DFT results

Ba2Ag2Zn in C2/m; r2SCAN; (ρλ)_max (worst transport axis): 42.6 ×10⁻¹⁶ Ω m²